At the HSE level, the (0001) surface of Na3ScBr6 (P-31c) (12.9 Å film) shows a calculated E_gap of 4.99 eV.

According to HSE, a HfPdCuSi2(100) slab (I-4m2, No. 119) (7.5 Å film) has a calculated E_gap of 0.00 eV.

According to WC, an In3AsSb2(100) slab (Cmc2_1, No. 36) (8.7 Å film) has a calculated E_gap of 0.00 eV.

According to GGA-PBEsol, a Cu2CdGeSSe3(010) slab (Cm, No. 8) (8.0 Å film) has a calculated E_gap of 1.13 eV.

According to HSEsol+SOC, a LaYRuCu(110) slab (F-43m, No. 216) (12.2 Å film) has a calculated E_gap of 0.00 eV.

According to HSE12s, a slab cut parallel to the (11-20) plane of Sc4PdZnGa2 (about 9 Å thick ({110} on the underlying cubic axes), with In for the outermost Ga) has a calculated E_gap of 0.00 eV.

According to DFT-LDA, a (100) film of TiIrAu (about 13 Å thick (on the ordered crystal's own axes), with Pt for the outermost Au) has a calculated E_gap of 0.00 eV.

At the mTASK level, an Ir2Co5(001) slab (C2/m, No. 12) (11.2 Å film) shows a calculated E_gap of 0.00 eV.